Calculations on hexagonal Cs2NaBi [P6_3/mmc, #194] with r2SCAN+rVV10 yield a distance to the next valence band of 0.00 eV. Calculations on tetragonal Rb2HgPdBr6 [I4/mmm, #139] with r2SCAN+rVV10 yield a distance to the next valence band of 0.66 eV. Calculations on Zr2N2Se [P63/mmc] with DFT-r2SCAN yield a distance to the next valence band of 0.14 eV. With DFT-r2SCAN, we obtain for monoclinic BaZn2(AsO4)2 [P2_1/c, #14] a distance to the next valence band of 0.00 eV. With DFT-r2SCAN, we obtain for trigonal Rb3As5O9 [P31m, #157] a distance to the next valence band of 0.00 eV. With DFT-r2SCAN, we obtain for triclinic Cu4P3Se4 [P-1, #2] a distance to the next valence band of 0.19 eV. Calculations on Al2SnSe4 [Cccm] with r2SCAN+rVV10 yield a distance to the next valence band of 0.30 eV. Calculations on Cs3Pb2(CO3)3I [C2/m] with DFT-r2SCAN yield a distance to the next valence band of 0.08 eV. Calculations on tetragonal ThOSe [P4/nmm, #129] with DFT-r2SCAN yield a distance to the next valence band of 0.00 eV. With DFT-r2SCAN, we obtain for Sr4PbO6 [R-3c] a distance to the next valence band of 0.00 eV. Calculations on Cs2Ag2ThSe4 [C2/m] with r2SCAN+rVV10 yield a distance to the next valence band of 0.37 eV. With r2SCAN+rVV10, we obtain for Cs2GeSe3 [C2/m] a distance to the next valence band of 0.02 eV. With DFT-r2SCAN, we obtain for monoclinic Mg2NbNi3Sb3 [Cc, #9] a distance to the next valence band of 0.00 eV. Calculations on C15H12BrN3O [P21] with r2SCAN+rVV10 yield a distance to the next valence band of 0.00 eV. Calculations on orthorhombic AlRhSe3 [Pnma, #62] with DFT-r2SCAN yield a distance to the next valence band of 0.00 eV. Calculations on cubic Cs2LiYF6 [Fm-3m, #225] with DFT-r2SCAN yield a distance to the next valence band of 0.00 eV. Calculations on monoclinic TbYO2(OH)2 [Pm, #6] with DFT-r2SCAN yield a distance to the next valence band of 0.37 eV. Calculations on orthorhombic K3NaO(NO2)2 [Immm, #71] with DFT-r2SCAN yield a distance to the next valence band of 0.06 eV. With r2SCAN+rVV10, we obtain for orthorhombic TaI2Br2 [Immm, #71] a distance to the next valence band of 0.40 eV. Calculations on rhombohedral Li6BiSb [R-3m, #166] with DFT-r2SCAN yield a distance to the next valence band of 0.00 eV. With DFT-r2SCAN, we obtain for monoclinic Y5As2O10Br [C2/m, #12] a distance to the next valence band of 0.58 eV. With r2SCAN+rVV10, we obtain for monoclinic CsRb2Pb2Br7 [C2/m, #12] a distance to the next valence band of 0.29 eV. With r2SCAN+rVV10, we obtain for tetragonal CuIn3Sb2Te2 [P-4m2, #115] a distance to the next valence band of 0.00 eV. Calculations on triclinic Tl4ZrS4 [P-1, #2] with r2SCAN+rVV10 yield a distance to the next valence band of 0.01 eV. With DFT-r2SCAN, we obtain for monoclinic CsPt(HF2)F4 [C2, #5] a distance to the next valence band of 0.02 eV. With r2SCAN+rVV10, we obtain for RbPbNbS4 [P21/m] a distance to the next valence band of 0.00 eV. With r2SCAN+rVV10, we obtain for monoclinic Sr6Te5 [C2/m, #12] a distance to the next valence band of 2.24 eV. Calculations on monoclinic Sc2O2(SeO3) [P2_1/c, #14] with DFT-r2SCAN yield a distance to the next valence band of 0.00 eV. With DFT-r2SCAN, we obtain for trigonal Ba2H3Cl [P-3m1, #164] a distance to the next valence band of 2.35 eV. Calculations on LiH2PO4 [Pna21] with DFT-r2SCAN yield a distance to the next valence band of 0.00 eV. Calculations on Sr(SH)2·2H2O [C2/m] with r2SCAN+rVV10 yield a distance to the next valence band of 0.12 eV. Calculations on triclinic C10H13ClN3O3P [P-1, #2] with r2SCAN+rVV10 yield a distance to the next valence band of 0.06 eV.